First-principles data

PBEsol gives Si: the Si(001) surface with 1 B, 2 P and 1 H added, structure 5da902 an energy relative to the starting structure of -0.57 eV.